DFT results

| Compound | Space group | Functional | Incompressibility [GPa] |
|---|---|---|---|
| MgLi2SnS4 | I-42m | MACE-MPA-0 (machine-learned potential) | 37 |